DFT results

Calculations on a B substitutional on Li (BLi) in ilmenite-type LN (doped with 25% boron) with sX-LDA (remark: doubtful: the cells may differ in a second way, such as a distortion that only some of them made, so their differences needn't come from the stated change) yield a calculated widest gap near the Fermi level of 2.859 eV and a calculated gap between filled and empty levels of 1.614 eV. In the lab, undoped LiNbO3 (R3c) shows a band gap of 4.0 eV (approximate value).